With r2SCAN+rVV10, we obtain for perovskite SrTiO3 with 4 Ca for Sr in 8 formula units (one quasi-random cell, (110) film clamped to the lattice of SrRuO3, space group P1, pseudocubic axes a ≤ b) (remark: not checked against measurements; functionals give different space groups; for one orientation of the dopants) an a of 3.842 Å, a cell length b of 3.913 Å, a c of 3.910 Å and a V per formula unit of 58.78 Å3.
Calculations on wurtzite AlN with Dy on 33.3% of the cation sites (stress-free, one quasi-random Al32Dy16N48 cell) with DFT-r2SCAN (remark: not checked against measurements) yield a lattice constant a of 3.346 Å and a lattice parameter c of 5.205 Å.
With DFT-PBEsol, we obtain for rs-GaN with 33.3 cation% Yb (fully relaxed, single Ga32Yb16N48 SQS) (remark: not checked against measurements) a lattice constant a of 4.489 Å.
Calculations on zinc blende AlN co-doped with 8.33% Zn and 8.33% Si on the cation sites (fully relaxed, single Al40Zn4Si4N48 SQS) with r2SCAN+rVV10 (remark: not checked against measurements) yield a lattice constant a of 4.363 Å.
Calculations on layered hexagonal ZnO, held flat (epitaxial constraint: wurtzite-phase (0001), biaxial strain -2%) with r2SCAN+rVV10 (remark: not checked against measurements) yield a lattice constant a of 3.161 Å and a lattice parameter c of 4.988 Å.
With r2SCAN+rVV10, we obtain for planar-constrained hexagonal h-Al0.75Sc0.25N with 12.5% of the cations replaced by B (fully relaxed, single Al30Sc12B6N48 SQS) (remark: not checked against measurements) a lattice constant a of 3.299 Å and a lattice parameter c of 4.417 Å.
With DFT (LDA), we obtain for rock salt GaN with Zn on 25% of the cation sites and Hf on 25% of the cation sites (stress-free, one quasi-random Ga24Zn12Hf12N48 cell) (remark: not checked against measurements) a lattice constant a of 4.311 Å.
With DFT-r2SCAN, we obtain for Ba3Ir4Ge16 (I4/mmm) an a of 6.557 Å and a c of 22.383 Å.